First-principles data

Crystal & System & Theory & Remark & Smallest-magnitude principal value of the ¹⁹F hyperfine tensor [MHz] & Intermediate-magnitude principal value of the ¹⁹F hyperfine tensor [MHz] & Largest-magnitude ¹⁹F HFC tensor principal component [MHz] & Core contribution to the ¹⁹F Fermi-contact hyperfine coupling [MHz] \\
\hline
theta-aluminum(III) oxide & F–Mg defect pair (FO–MgAl), charge +1, spin 1/2, on the O site with 3 Al at a mean 1.83 Å and the Al site with 6 O at a mean 1.93 Å, about C1 symmetry, nucleus: F with 2 Al at 1.78 to 2.09 Å and 1 Mg at 2.13 Å, part of the defect, 3.11 Å from the atom with the most spin & DFT-HSE06 & HSE06, which gave the structure, may spread the hole too far; in a test radical the isotropic part was over 25% off the all-electron value & -0.16 & -4.16 & -4.87 & 0.20 \\
baddeleyite (zirconium(IV) oxide) & F–F defect pair (F$_{\mathrm{O}}$–F$_{\mathrm{i}}$), charge -1, spin 1/2, on the O site with 3 Zr at a mean 2.09 Å, about C1 symmetry, nucleus: F with 3 Zr at 2.19 to 2.34 Å, 1 F at 2.27 Å and 1 O at 2.39 Å, part of the defect, 2.31 Å from the atom with the most spin & DFT-HSE06 & in a test radical the isotropic part was over 25% off the all-electron value & 1.10 & 1.41 & 33.8 & -4.89 \\
zircon (ZrSiO$_4$) & F–H defect pair (F$_{\mathrm{O}}$–H$_{\mathrm{i}}$), charge +1, spin 1/2, about C1 symmetry, nucleus: F with 1 Si at 1.66 Å and 2 Zr at 2.35 to 2.54 Å, part of the defect, 2.35 Å from the atom with the most spin & DFT-HSE06 & this charge is never the stable one; in a test radical the isotropic part was over 25% off the all-electron value & -14.3 & -18.9 & 20.4 & -6.10 \\